First-principles data

orthorhombic PtPdSi<sub>2</sub> in Pmn2<sub>1</sub>, uniaxial strain ε = -1% along [100] by DFT (PBEsol) => volume per atom 14.7 Å³ per atom
AlCaLiAs₂ in Pmmm by PBE+D4 => ΔH<sub>f</sub> -0.20 eV atom⁻¹
cubic Al<sub>2</sub>Au in Fm-3m, lattice fixed to that of Al<sub>2</sub>Cu by DFT (PBEsol) => lowest q = 0 optical phonon frequency ν<sub>opt</sub> (minus sign if imaginary) 298.7 cm^-1
Pb2TeS in Cm by r2SCAN meta-GGA => calculated E<sub>g</sub> 1.03 eV
trigonal ZrSn<sub>4</sub>S<sub>8</sub>Se<sub>2</sub> in P3m1, (0001)-plane biaxial strain: +1% by PET-OMat-S+D3(BJ) (machine-learned potential) => volume per atom 23.3 Å³ per atom
TaWN2 in P3m1 by DFT (PBEsol) => volume per atom 12.3 Å³ per atom
rhombohedral In<sub>3</sub>Ga<sub>3</sub>AlP<sub>7</sub> in R3m by DFT (PBE) => calculated E<sub>g</sub>^dir 0.690 eV
HfVO4 in P21, +3% biaxial strain in the (010) plane, other dimensions held by DFT (PBE) (remark: doubtful) => strain energy 20.14 meV per atom